Formula & Symmetry & System & Theory & Remark & Result \\
\hline
Co₂B (dicobalt boride) & I4/mcm, #140 & ε_biax = +2.4% in the (001) plane & LDA & - & energy relative to the unstrained structure 15.32 meV atom⁻¹; half-trace of the in-plane stress tensor (compression negative) 11.44 GPa \\
Hg₅Be₂Te₇ & R3̄m, #166 & - & PBEsol & - & formation energy from the elements 0.01 eV atom⁻¹ \\
Ga₃AlN₄ & Cm, #8 & - & PBEsol & - & effective mass of electrons 0.21 m₀ \\
Ni₂CuSn₄ & R3̄m, #166 & - & r²SCAN & - & C33 168.6 GPa; C44 54.95 GPa; Poisson's ratio from the Hill-averaged bulk and shear moduli 0.297; longitudinal wave velocity of the polycrystalline aggregate 4.424 km/s; transverse sound velocity v_t of the polycrystalline aggregate 2.379 km/s; Debye temperature from elastic constants 298.2 K \\
Mg₆Si₂NF & Fm3̄m, #225 & ε_biax = -0.8% in the (111) plane & PBEsol & - & atomic volume 15.4 Å³/atom \\
Ba₂CdSeO₆ & Fm3̄m, #225 & - & r²SCAN & - & atomic volume 13.7 Å³/atom \\
MnCu4Al5 & P4/mmm & - & SevenNet-0 (machine-learned potential) & without LO-TO splitting & highest Γ-point phonon frequency 363 cm-1 \\
hexagonal GeSb4Te7 & P-3m1 & +3% shear strain between [0001] and [1-100] & SCAN+rVV10 & - & energy relative to the unstrained structure 2.810 meV atom⁻¹; shear component of the stress tensor 0.984 GPa \\